Computed values

Q: What does B3LYP-D4/C-PCM with no outer waters give for aqueous [Y(NH2OH)(H2O)7]³⁺ (square antiprismatic, singlet, ligand bound by 1 O on N, protonated at amine N; ligand, in any protonation state: hydroxylamine)?
A: The bond length from Y to the ligand's O on N is 2.262 Å, the shortest yttrium–water bond length is 2.398 angstrom and the maximum Y–O(water) bond length is 2.470 angstrom.